monoclinic Mg3ZnSi4O12 (#5) was studied in HSE12s (remark: doubtful: it includes the strain energy of another functional's geometry), where its ΔH_mix relative to ZnSiO3 (Ibam) and MgSiO3 (Ibam) equals -1.670 meV atom⁻¹. Within SevenNet-l3i5 (machine-learned potential), orthorhombic ordered Sn0.4Ge0.6 (#44) is found to have a transverse wave speed c_T in a polycrystalline solid of 1.703 km/s and a Debye temperature from elastic wave velocities of 188.0 K. Within PET-MAD-S 1.6 (machine-learned potential), Au2CaSnS3Te (Cm) (remark: without LO-TO splitting) is found to have a highest phonon wavenumber at q = 0 (without LO–TO splitting) of 365 1/cm. Within TM, rhombohedral Nb2VS3 (#155) is found to have a V/N of 14.7 A^3/atom. Within AM05, tetragonal BaNbAuAs2 (#119) is found to have an enthalpy of formation of -0.60 eV/atom. rhombohedral Hg3CdSe2Te2 (#160) was studied in DFT (LDA), where its enthalpy of formation equals -0.23 eV/atom. cubic Ru2Si (#225) (at 8 GPa) was studied in DFT (LDA) (remark: without LO-TO splitting), where its highest phonon wavenumber at q = 0 (without LO–TO splitting) equals 435 1/cm. monoclinic ZrTiN2O (#12) was studied in DFT-PBEsol (remark: doubtful), where its total (electronic + ionic) dielectric constant equals 66.5. Within MS-PBEl, tetragonal Pt5AlSi (#123) is found to have an electronic DOS in a window of about ±0.2 eV centered on the Fermi energy of 0.438 states/eV per atom. Within r2SCAN+D3(BJ)-ATM, LaCuO2 (P63/mmc) is found to have a total (electronic + ionic) dielectric constant of 12.0. NaCaSeCl (R3m) (on the lattice of NaSrSeCl) was studied in DD-r2SCANH, where its calculated min. direct gap equals 4.722 eV. tetragonal HfZrNb2Si2 (#107) was studied in DFT-r2SCAN, where its V/N equals 17.9 A^3/atom. Within DFT-PBEsol, ScGaAl2N4 (Cm) (-1% uniaxial strain along [001]) is found to have a lattice parameter along the a axis of 11.75 Å, a lattice parameter b of 3.229 Å, a unit-cell edge length c of 5.527 Å, a calculated density of 4.034 g/cm³, a mean nearest-neighbour distance of 1.920 Å and a d_min(Al–first shell) of 1.879 Å. trigonal MgLaAg2Zn2 (#164) was studied in DFT-PBEsol, where its V/N equals 20.2 A^3/atom. rhombohedral Be2Zn3SSe4 (#160) was studied in SevenNet-0 (machine-learned potential), where its V/N equals 20.5 A^3/atom. Within DFT-r2SCAN, Co3Ni (Pm-3m) (at 3 GPa) is found to have a lattice parameter along the a axis of 3.483 Å, a calculated density of 9.259 g/cm³, a mean nearest-neighbour distance of 2.463 Å, a d_min(Co–first shell) of 2.463 Å, a maximum distance from Co to its first-shell neighbors of 2.463 Å and a ΔV/V of -1.301 %.